DFT results

Calculations on Ca5In2Bi6 (Pbam) with r2SCAN+rVV10 yield a magnetic moment of 0.00 μB/atom.

Calculations on Ag16 Cd7 S32 Si8 Sn1 (Cm) with r2SCANh yield a magnetic moment of 0.00 μB/atom.

Calculations on Pb2CdTeO6 (C2/c) with DFT-r2SCAN yield a magnetic moment of 0.00 μB/atom.

Calculations on Gd1 Ru2 Ta1 (Fm-3m) with DFT-r2SCAN (remark: the magnetic order is undecided) yield a magnetic moment of 1.75 μB/atom.

Calculations on TiZn2 Laves phase with DFT-r2SCAN yield a magnetic moment of 0.46 μB/atom.

With DFT-r2SCAN, we obtain for Co1 Fe6 Si1 (R-3m) a magnetic moment of 2.12 μB/atom.

With r2SCAN+rVV10, we obtain for As4 Pr1 Th3 (Cmmm) (remark: 4f moments left out) a magnetic moment of 0.00 μB/atom.

Calculations on chalcopyrite CuInTe2 with HSEsol yield a magnetic moment of 0.00 μB/atom.

With HSE06+D3, we obtain for Cl1 H1 O1 Th1 (R-3m) a magnetic moment of 0.00 μB/atom.

With DFT-r2SCAN, we obtain for Ba4Nb2WO12 (R-3m) a magnetic moment of 0.00 μB/atom.

Calculations on C2 N1 Ti8 (C2/m) with DFT-r2SCAN yield a magnetic moment of 0.00 μB/atom.

With r2SCAN+U, we obtain for Cs3 Cu4 Mn1 O32 S8 (P1) a magnetic moment of 0.25 μB/atom.